First-principles data

BeZn3At8 [C2] by r2SCAN+D3(BJ) -> mean interatomic distance between beryllium and its 4 nearest neighbouring atoms 2.543 Å, mean interatomic distance between zinc and its 4 nearest neighbouring atoms 2.716 Å